Computed values

gas-phase dissociative ionization e⁻ + AlMe2(NMe3) → AlMe2⁺ + NMe3 + 2 e⁻; PBE0-D3(BJ)//ωB97X-D3(BJ) (remark: not checked against measurements); thermochemical threshold Eth(0 K) 7.19 eV
the gas-phase dissociative ionization e⁻ + GaMe2(SiH3) → GaMe2 + SiH3⁺ + 2 e⁻; PBE0-D3(BJ)//ωB97X-D3(BJ) (remark: not checked against measurements); thermochemical threshold Eth(0 K) 11.10 eV
NBr₂⁺ formation from gas-phase NHBr₂ (e⁻ + NHBr₂ → NBr₂⁺ + H + 2e⁻); PBE0-D3(BJ)//ωB97X-D3(BJ) (remark: not checked against measurements); thermochemical threshold Eth(0 K) 12.94 eV
appearance of H⁺ from gaseous SiH₂(CF₃) under electron impact (co-products: SiH(CF₃) + 2 e⁻); B2GP-PLYP-D3(BJ)//ωB97X-D3(BJ) (remark: not checked against measurements); thermochemical threshold Eth(0 K) 16.41 eV
gas-phase dissociative electron attachment e⁻ + Se(NH2)(OiPr) → Se(NH2) + OiPr⁻; B2GP-PLYP-D3(BJ)//ωB97X-D3(BJ) (remark: not checked against measurements); thermochemical threshold Eth(0 K) 0.53 eV
appearance of H⁺ from gaseous GaHI under electron impact (co-products: GaI + 2 e⁻); CCSD(T)//ωB97X-D3(BJ) (remark: not checked against measurements); thermochemical threshold Eth(0 K) 14.63 eV
gas-phase ion-pair formation e⁻ + GeMe3(SiMe3) → GeMe3⁻ + SiMe3⁺ + e⁻; PBE0-D3(BJ)//ωB97X-D3(BJ) (remark: not checked against measurements); thermochemical threshold Eth(0 K) 8.29 eV
gas-phase dissociative electron attachment e⁻ + GeMe2Et → GeMeEt⁻ + CH3; ωB97M-V//ωB97X-D3(BJ) (remark: not checked against measurements); thermochemical threshold Eth(0 K) 1.50 eV
gas-phase dissociative ionization e⁻ + BMe2(NCO) → BMe(NCO)⁺ + CH3 + 2 e⁻; CCSD(T)//ωB97X-D3(BJ) (remark: not checked against measurements); thermochemical threshold Eth(0 K) 10.63 eV
the gas-phase ion-pair formation e⁻ + Ga(SiH3)3 → Ga(SiH3)2⁺ + SiH3⁻ + e⁻; CCSD(T)//ωB97X-D3(BJ) (remark: not checked against measurements); thermochemical threshold Eth(0 K) 7.68 eV
the gas-phase dissociative electron attachment e⁻ + SnCl4(OH2) → SnCl3(OH2)⁻ (as loosely held pieces) + Cl; B2GP-PLYP-D3(BJ)//ωB97X-D3(BJ) (remark: not checked against measurements); thermochemical threshold Eth(0 K) -0.78 eV
appearance of O⁺ from gaseous AsOCl₃ under electron impact (co-products: AsCl₃ + 2 e⁻); B2GP-PLYP-D3(BJ)//ωB97X-D3(BJ) (remark: not checked against measurements); thermochemical threshold Eth(0 K) 16.62 eV